- o-hafnium oxide [Pca2_1, #29], point defect Al_Hf, total magnetic moment 2 μB for q = +1 and 1 μB for q = 0: HSE06 (remark: the same atoms are lower as another defect; such barriers missed their lab check, and real ones can be far lower) Eb,p (classical, CC diagram, q = 0 before capture) 0.10 eV
- anatase titanium dioxide [I4_1/amd, #141], point defect Ni_Ti, total magnetic moment 2 μB for q = +2 and 1 μB for q = +1: HSE06 (remark: the same atoms are lower as another defect; the host also self-traps holes; from an extrapolated curve; such barriers missed their lab check, and real ones can be far lower) Eb,p (classical, CC diagram, q = +1 before capture) 0.07 eV, Marcus activation energy for hole capture by the defect in charge state +1 0.07 eV
- monoclinic zirconia, point defect Mn_Zr, total magnetic moment 4 μB for q = +1 and 3 μB for q = 0: r2SCAN (remark: the spin is unsure; the host also self-traps holes; from an extrapolated curve; such barriers missed their lab check, and real ones can be far lower) Eb,p (classical, CC diagram, q = 0 before capture) 0.16 eV, Marcus activation energy for hole capture by the defect in charge state 0 0.17 eV
- diamond cubic silicon [Fd-3m, #227], Ge_Si–Pt_Si, total magnetic moment 1 μB for q = +1 and 0 μB for q = 0: HISS (remark: the spin is unsure; the pair isn't bound at some charges; the carrier changes its orbital on the way; from an extrapolated curve; such barriers missed their lab check, and real ones can be far lower) Eb,p (classical, CC diagram, q = 0 before capture) 0.21 eV